Calculated properties

With PBE, we obtain for PbSnO2Se in P4/mmm (remark: without LO-TO splitting) a highest optical phonon frequency at Γ of 509 cm-1.
With PBE, we obtain for Ca2Sc2CAs2 in P-6m2 (+3.6% uniaxial strain along [0001], other dimensions held) (remark: without LO-TO splitting) a highest optical phonon frequency at Γ of 355 cm-1.